DFT results

Within DFT-PBEsol, V_Au (q = 0) (site 1 of 2) in Au2Cu4Sn5Bi (P3m1) (36-atom cell, from the pure elements) is found to have a defect formation energy of 1.0 eV.
Sc_Mn (q = 0) in ScMnAl (Imma) (36-atom cell, from the pure elements) was studied in hybrid DFT (HSE06) (remark: doubtful: it includes the strain energy of another functional's geometry), where its defect formation energy equals -16.3 eV.
A neutral Pt vacancy in Mg3Pt2Au (P4/mmm) (54-atom cell, from the pure elements) was studied in rMS-RPBEl (remark: doubtful: it includes the strain energy of another functional's geometry), where its defect formation energy equals 1.8 eV.
V_Y (q = 0) (site 1 of 2) in Y4SnC2Bi (P-6m2) (32-atom cell, from the pure elements) was studied in DFT-PBEsol (remark: doubtful), where its defect formation energy equals 4.8 eV.
Within optPBE-vdW, V_K (q = 0) in K2GeCl6 (I4/m) (36-atom cell, from the pure elements) (remark: doubtful: it includes the strain energy of another functional's geometry) is found to have a defect formation energy of 5.4 eV.
Within DFT-PBEsol, V_Zr (q = 0) (site 2 of 2) in Hf2Zr2MoC5 (R3m) (30-atom cell, from the pure elements) is found to have a defect formation energy of 9.4 eV.
Within mBEEF, a neutral Ga vacancy (site 4 of 6) in Ga3AlN3P (P3m1) (48-atom cell, from the pure elements) (remark: doubtful: it includes the strain energy of another functional's geometry) is found to have a defect formation energy of 5.8 eV.
V_Pt (q = 0) (12-fold site) in Pt5TlAs (P4/mmm) (28-atom cell, from the pure elements) was studied in DFT (r2SCAN), where its defect formation energy equals 0.2 eV.
V_O (q = 0) (next to 1 Hf and 1 Mn) in Ba3Hf2MnO9 (P-3m1) (30-atom cell, from the pure elements) was studied in DFT-PBEsol (remark: doubtful), where its defect formation energy equals 4.7 eV.
V_O (q = 0) (site 2 of 3) in BaScAsO5 (C2/c) (32-atom cell, from the pure elements) was studied in DFT (r2SCAN), where its defect formation energy equals 3.1 eV.
V_Se (q = 0) (site 1 of 3) in ordered InSe0.75S0.25 (Pm) (32-atom cell, from the pure elements) was studied in PET-OMat-S+D3(BJ) (machine-learned potential), where its defect formation energy equals 2.1 eV.
V_Ge (q = 0) in La2Rh3Ge (P63/mmc) (36-atom cell, from the pure elements) was studied in r2SCAN+SOC (remark: doubtful: it includes the strain energy of another functional's geometry), where its defect formation energy equals 2.4 eV.
A neutral O vacancy in NaTlO2 (P63/mmc) (32-atom cell, from the pure elements) was studied in DFT (r2SCAN), where its defect formation energy equals 2.5 eV.
Within MACE-MPA-0 (machine-learned potential), v_Ir (q = 0) in VIrCoGa (F-43m) (32-atom cell, from the pure elements) is found to have a defect formation energy of 1.1 eV.
Within MACE-MPA-0 (machine-learned potential), V_Ga (q = 0) (site 2 of 2) in GaBP2 (P3m1) (32-atom cell, from the pure elements) is found to have a defect formation energy of 1.0 eV.
Within BEEF-vdW, a neutral C vacancy in LaCoC (P42/mmc) (24-atom cell, from the pure elements) (remark: doubtful: it includes the strain energy of another functional's geometry) is found to have a defect formation energy of 1.4 eV.